Computed values

Q: What does r2SCAN+U give for MnFeTeO6 (space group Pc)?
A: The magnetic moment per atom is 0.11 μB/atom.

Q: What does DFT-r2SCAN give for Li3Al3O2(CN2)4 (space group P-3m1)?
A: The magnetic moment per atom is 0.00 μB/atom.

Q: What does DFT-r2SCAN give for CsZn2AlTe4 (space group #36)?
A: The magnetic moment per atom is 0.00 μB/atom.

Task: estimate the DFT-r2SCAN result for K5Na7O6 (space group #5).
Answer: magnetic moment per atom 0.00 μB/atom

Task: estimate the DFT-r2SCAN result for Na2ZnAl2O5 (space group #12).
Answer: magnetic moment per atom 0.00 μB/atom

Q: What does r2SCAN+rVV10 give for CsICl4 (space group #140)?
A: The magnetic moment per atom is 0.00 μB/atom.

Q: What does DFT-r2SCAN give for Sc3Co2NiC3 (space group Cccm)?
A: The magnetic moment per atom is 0.00 μB/atom.

Task: estimate the DFT-r2SCAN result for SrBr2 (space group #62).
Answer: magnetic moment per atom 0.00 μB/atom

Q: What does HSE06+D3 give for Th2IrCl2 (space group P-3m1)?
A: The magnetic moment per atom is 0.15 μB/atom.

Task: estimate the r2SCAN+rVV10 result for EuS2O3 (space group C2/m) (remark: the magnetic order is undecided).
Answer: magnetic moment per atom 1.17 μB/atom

Q: What does r2SCAN+U give for LiNi2CrO4 (space group #74)?
A: The magnetic moment per atom is 0.88 μB/atom.

Task: estimate the r2SCAN+rVV10 result for LiAgPdI6 (space group #5).
Answer: magnetic moment per atom 0.00 μB/atom

Task: estimate the HSEsol result for cotunnite (PbCl2).
Answer: magnetic moment per atom 0.00 μB/atom

Task: estimate the DFT-r2SCAN result for AgAuF4 (space group #12).
Answer: magnetic moment per atom 0.00 μB/atom

Q: What does DFT-r2SCAN give for BaNi2Si4 (space group #139)?
A: The magnetic moment per atom is 0.00 μB/atom.

Task: estimate the DFT-PBE result for NdMg7 (space group #225) (remark: 4f moments left out).
Answer: magnetic moment per atom 0.24 μB/atom

Q: What does DFT-r2SCAN give for Th2NiP2 (space group #194)?
A: The magnetic moment per atom is 0.00 μB/atom.

Task: estimate the r2SCAN+U result for CoIBr (space group #24).
Answer: magnetic moment per atom 0.00 μB/atom

Q: What does DFT-PBE give for LiCo6Ge4P2 (space group #191)?
A: The magnetic moment per atom is 0.00 μB/atom.

Task: estimate the r2SCAN+rVV10 result for Rb3Mg2PbBi3 (space group #13).
Answer: magnetic moment per atom 0.00 μB/atom

Q: What does DFT-PBE give for AgCr2S3Cl (space group #166)?
A: The magnetic moment per atom is 0.86 μB/atom.

Task: estimate the r2SCAN+rVV10 result for BaCrSe3 (space group #14) (remark: the magnetic order is undecided).
Answer: magnetic moment per atom 0.60 μB/atom

Q: What does DFT-PBEsol give for Cu4AsTe3 (space group Fmm2)?
A: The magnetic moment per atom is 0.00 μB/atom.

Task: estimate the DFT-r2SCAN result for Li2GeCl6 (space group #148).
Answer: magnetic moment per atom 0.00 μB/atom

Q: What does DFT-r2SCAN give for cubic MnZrF6 (space group #225)?
A: The magnetic moment per atom is 0.00 μB/atom.

Q: What does DFT-r2SCAN give for Ni3Pd5 (space group P4/mmm)?
A: The magnetic moment per atom is 0.54 μB/atom.

Task: estimate the DFT-r2SCAN result for CdO (space group #225).
Answer: magnetic moment per atom 0.00 μB/atom

Task: estimate the DFT-PBE result for MgTi2B2O (space group #65).
Answer: magnetic moment per atom 0.00 μB/atom

Q: What does r2SCAN+rVV10 give for FePSe (space group #14)?
A: The magnetic moment per atom is 0.00 μB/atom.

Task: estimate the DFT-PBE result for Li2Ca (space group #191).
Answer: magnetic moment per atom 0.00 μB/atom

Q: What does DFT-r2SCAN give for Sr2Ta2O7 (space group #36)?
A: The magnetic moment per atom is 0.00 μB/atom.

Q: What does DFT-r2SCAN give for Rh2Be3 (space group I4/mmm)?
A: The magnetic moment per atom is 0.00 μB/atom.